Benchmark for P4S7 (P21/c)

Formation energy. In the lab it is -323.3 kJ/mol, or -0.3046 eV/atom (formation enthalpy, 298 K). Calculations give -0.223 eV/atom with r2SCAN+rVV10.

Density. In the lab it is 2.19 g/cm³ (monoclinic, 290 K) and 2.2 g/cm³. Calculations give 2.21 g/cm³ with r2SCAN+rVV10.